Simulation summary

| crystal | symmetry | method | remark | B/G | longitudinal wave speed cL [km/s] | transverse speed of sound [km/s] | Debye-averaged speed of sound [km/s] | Debye temperature (ΘD) [K] | minimum phonon thermal conductivity [W m-1 K-1] |
|---|---|---|---|---|---|---|---|---|---|
| Sr₃PdGa₁₀O₂₀ | C2/m | r2SCAN | - | 2.13 | 5.81 | 3.12 | 3.49 | 443 | 1.2 |
| Cu₄Au | C2/m | r2SCAN | metallic, and in good metals electrons carry most of the heat | 3.70 | 4.29 | 1.91 | 2.16 | 275 | 0.83 |
| C₁₂H₁₂Br₂CdN₂ | C2/c | r2SCAN+rVV10 | - | 2.37 | 3.32 | 1.72 | 1.93 | 258 | 0.76 |
| CaIn₂Sb₂ | R3̄m | r2SCAN+rVV10 | metallic, and in good metals electrons carry most of the heat | 1.81 | 3.76 | 2.12 | 2.36 | 222 | 0.44 |
| Mg₂InWO₆ | P1 | r2SCAN+U | - | 2.10 | 6.44 | 3.48 | 3.88 | 517 | 1.5 |
| Sr₂Ag₄Ga₃Al | P4̄m2 | r2SCAN | metallic, and in good metals electrons carry most of the heat | 2.56 | 3.84 | 1.94 | 2.18 | 232 | 0.55 |
| TaMnRu₂ | P4/mmm | r2SCAN | metallic, and in good metals electrons carry most of the heat | 1.96 | 5.71 | 3.15 | 3.51 | 427 | 1.1 |
| BaRh₄As₁₂ | Im3̄ | r2SCAN | metallic, and in good metals electrons carry most of the heat | 1.67 | 5.33 | 3.07 | 3.41 | 382 | 0.90 |